Simulation summary

Calculations on Fe₄AsP (Imma) with DFT-PBEsol (remark: not the ground state; doubtful: it relaxed to a cell whose proportions differ from the given one's by over 8%) yield a polycrystalline P-wave velocity of 5.816 km/s, a transverse elastic wave velocity in the polycrystal of 2.718 km/s and a θD from the mean sound velocity of 404.1 K.

With HISS, we obtain for FeRhCoSi (F4̄3m) (remark: doubtful: the cell is unstable against strain in DFT) a polycrystalline P-wave velocity of 6.590 km/s, a transverse elastic wave velocity in the polycrystal of 3.586 km/s and a θD from the mean sound velocity of 516.3 K.

Calculations on HfTiTa₈Mo₂ (P1̄) with DFT-r2SCAN yield a polycrystalline P-wave velocity of 4.325 km/s, a transverse elastic wave velocity in the polycrystal of 2.068 km/s and a θD from the mean sound velocity of 265.1 K.

Calculations on Mg₃CdS₃Se (Cm) with DFT-PBEsol yield a polycrystalline P-wave velocity of 4.985 km/s, a transverse elastic wave velocity in the polycrystal of 2.309 km/s and a θD from the mean sound velocity of 268.7 K.

With SevenNet-l3i5 (machine-learned potential), we obtain for MnIrCo₄ (F4̄3m) a polycrystalline P-wave velocity of 6.274 km/s, a transverse elastic wave velocity in the polycrystal of 3.209 km/s and a θD from the mean sound velocity of 468.4 K.

Calculations on BaCaZn2Ge2 (Imm2) with DFT-PBEsol yield a polycrystalline P-wave velocity of 4.196 km/s, a transverse elastic wave velocity in the polycrystal of 2.453 km/s and a θD from the mean sound velocity of 280.3 K.

With DFT-PBEsol, we obtain for NbWTiC₃ (Cm) a polycrystalline P-wave velocity of 7.141 km/s, a transverse elastic wave velocity in the polycrystal of 3.881 km/s and a θD from the mean sound velocity of 584.6 K.

Calculations on Sr₃GaO (Pm3̄m) with MACE-MPA-0 (machine-learned potential) yield a polycrystalline P-wave velocity of 4.100 km/s, a transverse elastic wave velocity in the polycrystal of 2.483 km/s and a θD from the mean sound velocity of 272.2 K.

Calculations on Zr₆InZn (Pm3̄) with SevenNet-l3i5 (machine-learned potential) yield a polycrystalline P-wave velocity of 4.054 km/s, a transverse elastic wave velocity in the polycrystal of 1.857 km/s and a θD from the mean sound velocity of 222.8 K.

With DFT-PBEsol, we obtain for Hf6SeS5 (P-62m) a polycrystalline P-wave velocity of 5.198 km/s, a transverse elastic wave velocity in the polycrystal of 3.039 km/s and a θD from the mean sound velocity of 391.4 K.

With DFT-r2SCAN, we obtain for CsGaTe₂ (P4₂/m) a polycrystalline P-wave velocity of 1.732 km/s, a transverse elastic wave velocity in the polycrystal of 0.927 km/s and a θD from the mean sound velocity of 80.83 K.

With DFT-PBEsol, we obtain for LaCrSi₂ (Cmcm) (remark: not the ground state) a polycrystalline P-wave velocity of 5.814 km/s, a transverse elastic wave velocity in the polycrystal of 3.318 km/s and a θD from the mean sound velocity of 416.6 K.

With DFT-r2SCAN, we obtain for Al₃InN₄ (P4̄3m) a polycrystalline P-wave velocity of 8.568 km/s, a transverse elastic wave velocity in the polycrystal of 4.830 km/s and a θD from the mean sound velocity of 707.4 K.

With MACE-MPA-0 (machine-learned potential), we obtain for Nb₃Co (Fm3̄m) a polycrystalline P-wave velocity of 5.941 km/s, a transverse elastic wave velocity in the polycrystal of 2.753 km/s and a θD from the mean sound velocity of 365.0 K.

Calculations on NbMnGa (I4mm) with DFT-PBEsol yield a polycrystalline P-wave velocity of 5.407 km/s, a transverse elastic wave velocity in the polycrystal of 2.465 km/s and a θD from the mean sound velocity of 342.8 K.

With PET-OMat-S (machine-learned potential), we obtain for AuAgIn (F4̄3m) a polycrystalline P-wave velocity of 2.494 km/s, a transverse elastic wave velocity in the polycrystal of 0.242 km/s and a θD from the mean sound velocity of 28.99 K.

With PET-MAD-S 1.6 (machine-learned potential), we obtain for Zr₃InC (Pm3̄m) a polycrystalline P-wave velocity of 5.562 km/s, a transverse elastic wave velocity in the polycrystal of 3.055 km/s and a θD from the mean sound velocity of 378.5 K.

With PET-OMAD-S (machine-learned potential), we obtain for yttrium trialuminide (R3̄m) a polycrystalline P-wave velocity of 6.564 km/s, a transverse elastic wave velocity in the polycrystal of 4.044 km/s and a θD from the mean sound velocity of 499.1 K.

Calculations on Ti₄IrPt₃Ge₄ (P4̄3m) with DFT-r2SCAN yield a polycrystalline P-wave velocity of 4.929 km/s, a transverse elastic wave velocity in the polycrystal of 2.333 km/s and a θD from the mean sound velocity of 300.9 K.

Calculations on Na₂TiTeO₆ (Fm3̄m) with MACE-MPA-0 (machine-learned potential) yield a polycrystalline P-wave velocity of 8.005 km/s, a transverse elastic wave velocity in the polycrystal of 4.724 km/s and a θD from the mean sound velocity of 684.7 K.

With DFT-PBEsol, we obtain for Rb2SiGeH6 (Pm) a polycrystalline P-wave velocity of 2.961 km/s, a transverse elastic wave velocity in the polycrystal of 1.682 km/s and a θD from the mean sound velocity of 215.6 K.

Calculations on Zr₃NbN₄ (Pm3̄m) with PET-OMAD-S (machine-learned potential) yield a polycrystalline P-wave velocity of 7.448 km/s, a transverse elastic wave velocity in the polycrystal of 4.078 km/s and a θD from the mean sound velocity of 600.6 K.

In experiments on SrCl2 (Fm-3m), the longitudinal speed of sound is 4.284 km/s (fluorite, single crystal, 298 K, isotropic Hill average from single-crystal elastic constants, Brillouin scattering), the transverse speed of sound is 2.168 km/s (fluorite, 300 K, isotropic Hill average from single-crystal constants, pulse ultrasonic elastic constants) and the Debye temperature is 235.7 K (fluorite, single crystal, 300 K, from elastic constants, isotropic Hill average from single-crystal elastic constants, ultrasonic pulse). Calculations on cubic strontium dichloride with DFT-r2SCAN yield a polycrystalline P-wave velocity of 4.347 km/s, a transverse elastic wave velocity in the polycrystal of 2.221 km/s and a θD from the mean sound velocity of 242.6 K.

With DFT-PBEsol, we obtain for Hf₂Zr₂Co₄ZnCd (C2) a polycrystalline P-wave velocity of 4.695 km/s, a transverse elastic wave velocity in the polycrystal of 2.211 km/s and a θD from the mean sound velocity of 295.9 K.

With DFT-PBEsol, we obtain for Ta₃W₆NbMo₂ (Immm) a polycrystalline P-wave velocity of 5.144 km/s, a transverse elastic wave velocity in the polycrystal of 2.702 km/s and a θD from the mean sound velocity of 356.1 K.

With DFT-PBEsol, we obtain for Sr₂AuSb (P4/mmm) a polycrystalline P-wave velocity of 3.211 km/s, a transverse elastic wave velocity in the polycrystal of 1.794 km/s and a θD from the mean sound velocity of 193.0 K.

With MACE-MPA-0 (machine-learned potential), we obtain for FeNi₃S₄ (P4̄3m) a polycrystalline P-wave velocity of 4.435 km/s, a transverse elastic wave velocity in the polycrystal of 2.249 km/s and a θD from the mean sound velocity of 294.6 K.

Calculations on CaFe₃ZnAl (P2/m) with DFT-PBEsol yield a polycrystalline P-wave velocity of 5.724 km/s, a transverse elastic wave velocity in the polycrystal of 3.342 km/s and a θD from the mean sound velocity of 446.7 K.

Calculations on Mo2SiGe (Amm2) with DFT-PBEsol yield a polycrystalline P-wave velocity of 6.415 km/s, a transverse elastic wave velocity in the polycrystal of 3.479 km/s and a θD from the mean sound velocity of 473.7 K.

Calculations on LuInC₃N₆ (R3) with DFT-PBEsol yield a polycrystalline P-wave velocity of 4.671 km/s, a transverse elastic wave velocity in the polycrystal of 2.448 km/s and a θD from the mean sound velocity of 333.4 K.

With PET-OMat-S (machine-learned potential), we obtain for VCoGe (F-43m) a polycrystalline P-wave velocity of 6.036 km/s, a transverse elastic wave velocity in the polycrystal of 3.212 km/s and a θD from the mean sound velocity of 443.6 K.

Calculations on LaPd₄Cu (Cmmm) with DFT-PBEsol yield a polycrystalline P-wave velocity of 4.597 km/s, a transverse elastic wave velocity in the polycrystal of 2.264 km/s and a θD from the mean sound velocity of 292.5 K.